Li3CuCl4 (11-20) (R3m) (7.6 Å thick layer) was studied in HSE06, where its average nearest-neighbor distance ⟨d_NN⟩ equals 2.286 angstrom, its slab thickness between the outermost nuclei equals 5.989 angstrom and its shortest interatomic distance equals 2.252 angstrom.
Within r²SCAN+D3(BJ), a sheet of Sc2O2ClBr (Pmm2) (1 layer) is found to have an electron effective mass m* of 1.18 m_0.
PdAuIn2 (110) (Fm-3m) (9.4 Å thick layer) was studied in rev-vdW-DF2, where its workfunction equals 4.60 eV.
Within r2SCAN, AgAlSiTe2Se2 (C2) is found to have a Debye temperature from elastic constants of 213.1 K.